DFT results

We ran DFT-PBEsol on the band of the O-H stretch of OH bonded to Hf (the higher in wavenumber of 2 such; one mode per cell) at the reacting site after the step Hf-O-H* + SiH(NMe2)3 → Hf-O-SiH(NMe2)2* + HNMe2 (earlier: HfCl4 binds at O-H and loses Cl as HCl, then H2O replaces the grafted group's Cl with OH, releasing HCl (three times)) on (101) surface of α-cristobalite SiO2 with 4.9 Q³ silanols/nm² (cell area 1.6 nm²) (remark: not checked against measurements; the product may have lower forms) and found that its absolute IR intensity A per cell (E-field perpendicular to the surface) is 6.8 km/mol.

We ran r2SCAN+rVV10 on the band of the As-H stretch of AsH2 bonded to Ge (2 modes per cell) at the reacting site after the step AsH3(g) → AsH2* + H* (at the two atoms of one dimer (bare Ge and bare Ge)) on clean Si(001)-2×1, with its top two layers of Ge (cell area 2.4 nm²) (remark: not checked against measurements; the product may have lower forms) and found that its absolute IR intensity A per cell (E-field perpendicular to the surface) is 4.0 km/mol.

When the band of the N-H stretch of NH bonded to Hf and N (one mode per cell) at the reacting site after the step N-HfCl3* + N2H4 → N-HfCl2(NHNH2)* + HCl (earlier: HfCl4 binds at N-H and loses Cl as HCl) on β-Si3N4(0001) with 6.0 NH2/nm² and 6.0 NH/nm² (cell area 1.5 nm²) is calculated with DFT-PBEsol (remark: not checked against measurements; the product may have lower forms), the absolute IR intensity A per cell (E-field perpendicular to the surface) is 0.3 km/mol.